Calculated properties

* amorphous In-Ga-Zn-O (In:Ga:Zn = 1:1:2), O atom (bonded to 4 Zn; 3.70 Å from the defect) at an O vacancy with one H 3.7 Å away (charge -1; as H on metal; the missing O was bonded to 2 Ga and 1 Zn; the metals nearest to the vacant site are Zn at 1.4 Å, In at 1.9 Å, Zn at 2.3 Å, Ga at 3.0 Å and Zn at 3.3 Å): DFT (r2SCAN) (remark: not checked against measurements; a learned potential made the glass; metals trap two of the electrons, and in HSE06 such forms are almost never as stable as charge +1; without the cell's charged background, about 0.2 eV higher per unit of positive charge; with the core hole its sign may differ) initial-state O 1s core-level binding energy shift relative to the O average in the defect-free film -0.32 eV, O 1s BE shift (initial state only, same atom, defective minus pristine) -0.34 eV
* pristine Ge(100) in the p(2×2) asymmetric-dimer structure, band of the antisymmetric N-C stretch of CH3 bonded to N (mixed with the rock of CH3 bonded to N; the lower in wavenumber of 2 such; one mode per cell) at the reacting site after the step Hf(NMe2)4 → Hf(NMe2)3* + NMe2*, 1.3 nm² cell: DFT-PBEsol (remark: not checked against measurements; another conformer than in r2SCAN+rVV10; the product may have lower forms) infrared intensity per cell for polarization perpendicular to the surface 0.2 km/mol
* interstitial Mn impurity in hydrogenated silicon nitride dielectric (amorphous SiN:H, [H] = 20 at.%), Fermi level at mid-gap: HSE06 on r2SCAN geometries (remark: not checked against measurements; the glass is a bond-switching model; no lower charge was tried; the guest binds to a flaw of the glass in some cells) minimum-energy charge state q 0.00 e
* bare Ir(111), band of the bend of CH bonded to two C and Pt (the 3rd highest in wavenumber of 4 such; one mode per cell) at the reacting site after the step Pt(MeCp)Me3 → C9H15Pt* + H* (Pt(MeCp)Me3 dissociates at a C-H bond of the ring's methyl), 1.0 nm² cell: rev-vdW-DF2 (remark: such values missed their lab check in r2SCAN+rVV10; the product may have lower forms) ν̃_harm 867 cm⁻¹
* monoclinic HfO2 [P21/c], hafnium-site tungsten adjacent to hafnium-site silicon, net spin 0 μB at charge +2 and 1 μB at charge +1: DD-r2SCAN (remark: such values missed their lab check) spectral width of the emission at T = 0 K (e⁻ capture, initial q = +2) 0.56 eV
* aqueous cleavage of the Si-As bond of SiH2(OH)-AsH2 (a cluster model of arsenic-doped silicon) by water (helped by NH3), 3 further explicit waters, etchant at 1 mol/L, associative path: ωB97M-V/SMD//B3LYP-D4 (remark: this method missed its lab check) Gibbs free energy of the product complex relative to the separated reactants at 25 °C -43.7 kJ mol⁻¹
* rearranged a-Si3N4 + F + NH system, one impact of a neutral 35 eV Ar atom, incident along the normal, on a line that passes 1.77 Å from H 0.7 Å above the top and 1.30 Å from N at the top, slab at 0 K, at the moment of the greatest force on the projectile: r2SCAN molecular dynamics (remark: one trajectory, not a mean; a learned potential made the glass) force F exerted on the projectile 30.4 eV/Å, separation between the projectile and its nearest Si neighbour 1.66 angstrom, vertical distance of the projectile below the host's top atom (negative above it) 0.03 angstrom, E_kin,proj 9.26 eV
* Ruddlesden-Popper-type Sr4Zr3O10, (001) film at +2% biaxial strain, space group P21/c, the ideal Ruddlesden-Popper cell's axes a ≤ b, single domain at 0 K and fixed strain: DFT-PBEsol (remark: not checked against measurements; the Ruddlesden-Popper cell can't hold tilts that may lower it) lowest eigenvalue of ε(0) 20.5, intermediate principal static dielectric constant 39.3, largest principal component of the total (electronic + ionic) static dielectric tensor 64.1
* hydroxylated anatase TiO2(001) at a terminal OH coverage of 4.7 nm⁻², surface O atom (bonded to H, and to C of the adsorbate; accepting an H bond from O, donating an H bond to O; 1.3 Å above the adsorbate-free surface's top heavy atom) beside reacted MeCHO (turned into C2H5O2 (with OH from the slab, on Ti)), coverage 0.78 per nm²: PBEsol ΔSCF on r2SCAN+rVV10 geometries (remark: the real surface's full reconstruction is left out; other products may be lower) O 1s binding energy (referenced to the vacuum level of the adsorbate-free surface, calibrated to one measured line) 538.04 eV, O 1s core-level shift with respect to the substrate line 2.35 eV
* gas-phase dissociative ionization e⁻ + Ta(NtBu)Cl → TaCl⁺ + NtBu + 2 e⁻: CCSD(T)//ωB97X-D3(BJ) (remark: not checked against measurements) thermochemical onset at 0 K 13.60 eV
* TiSi2 (titanium silicide) [Cmcm], freestanding 2.93-nm-thick (010)-oriented thin film, 21 atomic layers, both faces Si-terminated and cut 1.99 Å above the next Ti layer, 300 K, current along [001]: DFT (r2SCAN) (remark: not checked against measurements) ballistic conductance per unit width 16.6 G₀/nm, G_ballistic/A 0.439 ×10¹⁵ S/m², ballistic conductance per unit area relative to bulk 1.17, conductivity relative to bulk at the same constant relaxation time 1.07
* second transition state in the aqueous cleavage of the Si-H bond of Si(SiH3)(OH)2-H (a cluster model of silicon) by OH⁻ with N(CH3)4⁺, 3 further explicit waters, etchant at 1 mol/L, its parts already together, associative path; at this point: Si-H breaks and H transfer: B3LYP-D4/C-PCM Si–H distance to the leaving group 2.375 angstrom, imaginary frequency (absolute value) 271 cm⁻¹
* (101)-oriented alpha-cristobalite SiO2 with 4.9 Q3 Si-OH surface sites per nm², band of the antisymmetric Mo-Cl stretch of Cl bonded to Mo (the lower in wavenumber of 2 such; one mode per cell) at the reacting site before the step O-MoCl4* + AlEt3 → O-MoEtCl3* + AlEt2Cl (earlier: MoCl5 binds at O-H and loses Cl as HCl), 1.6 nm² cell: DFT-PBEsol (remark: not checked against measurements; less sure, as it couples to atoms that were held) infrared intensity per cell for polarization perpendicular to the surface 3.8 km/mol
* cubic SiC (3C, F-43m) with 3.12% of the silicon atoms replaced by beryllium (1.5×10²¹ cm⁻³), periodic array of neutral dopants, at the undoped r2SCAN lattice, site symmetry 3m: DFT (r2SCAN) (remark: not checked against measurements; another form is close in energy, and other methods may prefer it) average distance from Be to its nearest neighbors 1.936 angstrom, distance from Be to its closest neighboring atom 1.836 angstrom, length of the longest bond between beryllium and its nearest neighbours 2.237 angstrom, displacement of the Be atom from its ideal lattice site 0.21 angstrom, spin magnetic moment per dopant atom 0.80 μ_B, average bond length of the replaced host atom before doping 1.887 angstrom
* amorphous Ga2O3, Ga atom (bonded to 4 O; 2.99 Å from the defect) at interstitial H (charge -1; as H on metal; nearest metals Ga at 1.6 Å, Ga at 1.8 Å, Ga at 2.8 Å, Ga at 2.9 Å and Ga at 3.0 Å): LAK on r2SCAN geometries (remark: such values missed their lab check; a learned potential made the glass; usually not the lowest form at this charge) C_Q (e²qQ/h) of ⁷¹Ga 21.8 MHz
* a-InZnO (In:Zn = 1:1), O atom (bonded to 4 Zn; 3.35 Å from the defect) at interstitial H (charge -1; as a hydroxyl; nearest metals Zn at 2.5 Å, Zn at 2.6 Å, Zn at 2.7 Å, In at 2.9 Å and Zn at 3.2 Å): DFT (r2SCAN) (remark: not checked against measurements; a learned potential made the glass; it may ionize in a larger cell; metals trap two of the electrons, and in HSE06 such forms are almost never as stable as charge +1; without the cell's charged background, about 0.2 eV higher per unit of positive charge; with the core hole its sign may differ) initial-state O 1s core-level binding energy shift relative to the O average in the defect-free film 0.28 eV, O 1s BE shift (initial state only, same atom, defective minus pristine) -0.12 eV
* hydrogen interstitial (H_i) in a-In-Mg-Zn-O with In:Mg:Zn = 3:1:2, mean over sites: HISS (remark: a learned potential made the glass; not checked against measurements; leaves out levels buried in the valence band, so may be too shallow; some of its traps are shallow in r2SCAN, and may ionise in a larger cell) occupied Kohn–Sham defect level relative to the CBM, q = -1, hydroxyl beside two trapped electrons -1.27 eV
* amorphous Al2O3 with 7.2 OH per nm², C atom (bonded to 3 H and C) of intact adsorbed HexSH, coverage 0.45 per nm²: r2SCAN+rVV10 (remark: one small patch, and a learned potential made the glass; the surface is metastable, as it has a lower form) r(C-H) 1.09 angstrom, carbon–carbon bond length 1.52 angstrom, Δz above the uppermost heavy atom of the adsorbate-free surface 0.1 angstrom
* breaking of the silicon–silicon bond in SiF3-SiH3 (a molecular model of silicon) by the F⁻ anion with the NH4⁺ cation in water, 3 further explicit waters, etchant at 1 mol/L, its parts already together, associative path: ωB97M-V/SMD//B3LYP-D4 (remark: this method missed its lab check) ΔG(separated reactants → reactant complex) at 25 °C 26.8 kJ mol⁻¹, ΔG of the first intermediate (adduct) vs. separated reactants at 25 °C -28.0 kJ mol⁻¹, relative free energy of TS2 at 25 °C (Si-O bond formation, separated reactants taken as zero) -3.5 kJ mol⁻¹, relative free energy at 25 °C of the adduct formed as the second intermediate, with the sum of the isolated reactants set to zero -7.8 kJ mol⁻¹, Gibbs free energy of TS3 relative to separated reactants (Si–Si cleavage, 25 °C) 53.6 kJ mol⁻¹, G(Int3) − G(separated reactants) at 25 °C (Int3: bond cleaved, new group on the centre) 38.5 kJ mol⁻¹
* NiSi (nickel silicide) [Pnma], S randomly substituted for Si, 12.0 per 100 lattice sites, or 24% of the Si sites: DFT-PBEsol root-mean-square displacement of atoms from their ideal lattice positions 0.12 angstrom, largest principal strain against the perfect crystal at equal volume, in any cell, uncertain by up to 2 points 2.7 %
* elementary step HCOOH* → COOH* + H* on C2H5-covered Ru(0001) with 4.9 preadsorbed C2H5 per nm², 1.02 nm² cell: r2SCAN+rVV10//rev-vdW-DF2 (remark: the same calculation in rev-vdW-DF2 missed its lab check on clean surfaces' barriers; the layer has a lower arrangement that the search missed; the search may have missed a lower arrangement of the layer; the barrier may be far too high, as the top wasn't joined to the reactant; any barrier to entering the layer is left out; no saddle, as the path falls straight to the products) apparent activation energy along the proposed path, relative to the reactant in the gas phase -0.73 eV
* Si dangling bond backed by two Si and one O, with the dangling-bond Si swapped for Sb, near the Al2O3 interface on Si(001), 0.6 Å into the Si from interface 2, the lower (001) face of Si against Al2O3: HISS (remark: one site in one model; the same calculation in HSE06 missed its lab check) (0/-1) charge transition level above the Si VBM 0.43 eV, (-1/-2) charge transition level above the Si VBM 1.38 eV
* an O vacancy near the interface of amorphous Al2O3 on amorphous SiO2, 6.1 Å into the amorphous SiO2 from interface 1, total charge 0, reaction: among the atoms of Si-Si + a free H atom, a step that forms Si-H: DFT (r2SCAN) (remark: one path at one site in one model; may include a change elsewhere in the stack; not checked against measurements) final-state total energy relative to the neutral site and atomic H in vacuum -3.51 eV
* Te-doped InGaZnO4 (R3m, 11.1% of In sites substituted, 1.4×10²¹ cm⁻³), crystal with Ga and Zn in separate layers, periodic array of neutral dopants, at the undoped r2SCAN lattice, site symmetry m, no spin-orbit coupling: TASK on r2SCAN geometries (remark: the same calculation in HSE06 missed its lab check; another form is close in energy, and other methods may prefer it) calculated band gap change of the undoped host at the same electron concentration in a jellium background -0.034 eV, absorption-edge blueshift for the pristine host with as many added electrons and a uniform compensating background 1.243 eV, electron optical effective mass (undoped host, same electron concentration, jellium background) 0.473 mₑ, unscreened ħω_p (undoped host, same electron count, jellium background) 1.99 eV